At the PBEsol level, the (010) surface of NbWMo2 (space group Cmmm) (4.5 Å film) shows a WF of 4.6 eV.
According to PET-MAD-S 1.6+D3(BJ) (machine-learned potential), Al₂AsP (space group P4̄m2) has a mixing energy relative to AlAs and AlP in the F4̄3m structure of 7.368 meV atom⁻¹.
According to PBEsol, GaInY₂O₆ (space group R3) has a volume of 13 Å³ per atom.
At the PBE level, a neutral titanium interstitial (Tiᵢ) in tetragonal TiBaO₃ (under -1% of biaxial strain in the (001) plane, 40-atom cell) (remark: doubtful) shows a total spin magnetic moment of the cell of 2.004 μB.
At the r2SCAN level, a (112̄0)-oriented ScLa₃Ge₃ surface (space group P6̄m2) (4.7 Å film) shows a density of states within about 0.2 eV of the Fermi energy of 0.586 states/eV per atom.
At the PW91 level, the (001) surface of rock-salt ScSb (space group Fm-3m) (8.8 Å film) shows a density of states within about 0.2 eV of the Fermi energy of 0.185 states/eV per atom.
According to PBE, an isolated sheet of GeIBr has an electron affinity χ of 3.9 eV.
According to PBEsol, a (112̄0)-oriented rhombohedral Bi surface (9.2 Å film) (remark: doubtful) has a density of states within about 0.2 eV of the Fermi energy of 0.238 states/eV per atom.